{"formula": "beta-Ga₂O₃", "sg": "#12", "case": "Co substitutional on Ga, neutral defect on the octahedrally coordinated Ga site", "xc": "r²SCAN", "nearest-neighbor Co–O distance [angstrom]": 1.92, "spring constant for stretching between cobalt and the closest oxygen atom [eV/Å²]": 7.1, "distance from Co to each of its 2nd to 4th closest O neighbours [angstrom]": 1.93, "radial force constant kr between Co and each of the 2nd to 4th closest neighbouring O atoms [eV/Å²]": 6.3, "d(Co–O) for the 5th–6th nearest O atoms [angstrom]": 1.98, "Co–O stretching force constant for the 5th to 6th nearest O atoms [eV/Å²]": 3.9}
{"formula": "bixbyite In₂O₃", "sg": "#206", "case": "Co substitutional on In, In site with S₆ symmetry, neutral charge state", "xc": "HSE", "Co–O interatomic distance (6 closest O neighbours) [angstrom]": 1.99, "radial force constant kr between Co and each of its 6 nearest O neighbours [eV/Å²]": 2.6}
{"formula": "MgO", "sg": "Fm-3m", "case": "Co on Mg's site, neutral, 3 unpaired electrons", "xc": "r²SCAN", "Co–O interatomic distance (6 closest O neighbours) [angstrom]": 2.12, "radial force constant kr between Co and each of its 6 nearest O neighbours [eV/Å²]": 2.2}
{"formula": "rhombohedral GaInZnO₄", "sg": "#160", "case": "Co substitutional on In, ordered cell, neutral defect", "xc": "r²SCAN", "Co–O interatomic distance (3 closest O neighbours) [angstrom]": 1.99, "radial force constant kr between Co and each of its 3 nearest O neighbours [eV/Å²]": 3.3, "d(Co–O) for the 4th–6th nearest O atoms [angstrom]": 1.99, "Co–O stretching force constant for the 4th to 6th nearest O atoms [eV/Å²]": 3.0}